First-principles data

[PBEsol] amorphous SiO₂ with 2.1 OSiMe3/nm² and 2.1 OH/nm², band of the antisymmetric Si-O stretch of O bonded to two Si (the 3rd highest in wavenumber of 3 such; one mode per cell), cell area 1.5 nm² (remark: one small patch, and a learned potential made the glass): mean bond distance of the stretching bonds = 1.644 Å